compound, space group, functional, mean distance d_avg of the 6 nearest atoms from the Cu site [Å]
MgPbCdCuTe4, P2/m, DFT (r2SCAN), 3.025